Computed values

[the study of adsorption in HSE06+D4 (starting from r2SCAN's structures)] monoclinic Ga2TaSbO8 in P2/c, (110) surface plane: adsorption energy of hydrogen from HSE06 with the D4 dispersion correction = -1.48 eV
[r2SCAN+rVV10] tetragonal Li2HgSiTe4 in I-42m, face: (0 0 1) (remark: with most of the surface rearranged): surface energy weighted by Wulff facet area fractions = 0.34 J m-2, largest {hkl} Wulff area fraction = 66 %, flatness of the crystal's equilibrium form = 1.27, elongation ratio of the Wulff shape = 1, degree of sphericity of the equilibrium crystal habit = 0.90, E_f of a 5 nm nanoparticle = -0.430 eV atom⁻¹
[r2SCAN] tetragonal CaCu2SiS4 in I-42m, (001) surface plane: E_surf = 0.34 J m-2
[r2SCAN+rVV10] rhombohedral AgSbSe2 in R-3m: cell volume per atom = 23.4 Å^3/atom
[HSE06] triclinic Cr3Ti2WO16 in P-1: calculated SOC-corrected band gap = 2.96 eV
[r2SCAN] trigonal Ag2AuSc3O6 in P-3m1: heat of formation = -2.47 eV atom⁻¹
[r2SCAN] tetragonal MgTi4N5 in I4/m: rigidity modulus = 205 GPa, E = 491 GPa
[r2SCAN] Na2Si2O5 in Pbcn: heat of formation = -2.72 eV atom⁻¹; vs lab value: formation enthalpy = -589.22 kcal/mol (α, 298 K, form stable above 951 K)
[r2SCAN] RhPt6Ge in Fm-3m: rigidity modulus = 66 GPa, E = 181 GPa
[r2SCAN+rVV10] monoclinic Rb2Sr3Cl8 in C2/m: cell volume per atom = 36.3 Å^3/atom
[r2SCAN+rVV10] rhombohedral TiS2 in R-3m, (0001) surface plane: E_surf = 0.18 J m-2
[GW (G₀W₀@r2SCAN)] monoclinic ScSiS3 in C2/m: calculated band gap Eg = 2.57 eV
[r2SCAN+U] triclinic Ba6Mo5O20(BO3) in P-1 (remark: the magnetic order is undecided): maximum local moment m_max = 0.35 Bohr magnetons, magnetisation μ0M = 0.02 T, energy of the lowest non-ferromagnetic order relative to the ferromagnetic state = 0.0 meV per magnetic atom
[r2SCAN] cubic Al in P4_132: density ρ = 2.72 g cm⁻³, energy relative to competing phases = 77 meV/atom, cohesive energy Ec = 3.52 eV atom⁻¹, N(EF) = 0.39 per eV per atom; vs lab value: Al (Fm-3m): density = 2.71 g/cm³ (rolled), cohesive energy = 3.42 eV per atom
[r2SCAN] tetragonal Tl4WO5 in I4: bulk modulus B0 = 42 GPa
[r2SCAN] V15OsB16 in Pm: rigidity modulus = 240 GPa, E = 566 GPa
[r2SCAN] rhombohedral Hf2ZrW2C5 in R-3m: heat of formation = -0.69 eV atom⁻¹
[r2SCAN+rVV10] Na2C2O4 in P-1: density ρ = 2.38 g cm⁻³, cohesive energy Ec = 5.30 eV atom⁻¹
[r2SCAN] tetragonal Ba2ScWO5N in I4mm: cell volume per atom = 14.0 Å^3/atom
[r2SCAN] orthorhombic Al3TaW3N8 in Cmcm: density ρ = 10.65 g cm⁻³, cohesive energy Ec = 6.46 eV atom⁻¹
[r2SCAN] Cu2S in Fm-3m: density ρ = 6.26 g cm⁻³, energy relative to competing phases = 97 meV/atom, cohesive energy Ec = 3.71 eV atom⁻¹, N(EF) = 0.01 per eV per atom; vs lab value: density = 5.6 g/cm³ (β, cubic CaF2 type); Cu2S (phase not stated): cohesive energy = 3.55 eV per atom (heats of formation)
[r2SCAN] orthorhombic NiAg6Au17 in Immm: cell volume per atom = 17.2 Å^3/atom
[HSE06] monoclinic Sr2ZrSnSi2O10 in P2_1/c: ε_inf = 3.17, lowest optical phonon frequency at Γ = 39 cm⁻¹, highest phonon frequency at Γ with the non-analytical term correction = 988 cm⁻¹
[r2SCAN] NiAu7 in Fm-3m: cell volume per atom = 16.7 Å^3/atom